We ran r²SCAN+rVV10 on ZnSb₂F₈ (C2/m) and found that its calculated energy gap is 4.79 eV.
When the (0 0 1) Zr₄SiN₂ surface (Cmcm) is calculated with r²SCAN, the γ_surf is 2.07 J/m^2.
When HfTaPd₆ (P6₃/mmc) is calculated with r²SCAN, the heat of formation is -0.65 eV atom⁻¹.
When interstitial Al (Alᵢ) in YGe₆₄ (P4̄3m) is calculated with r²SCAN (remark: with one Ge atom pushed out of its site, with the framework broken), the single-atom aluminum binding energy in the host is -1.53 eV.